First-principles data

Within r²SCAN, a Sc2Ca7O10(130) slab (Cmcm) is found to have a specific surface energy of 0.8 J/m^2.
The (213) surface of Ba3PtO4 (I4/mmm) was studied in r²SCAN (remark: may be polar), where its specific surface energy equals 0.8 J/m^2.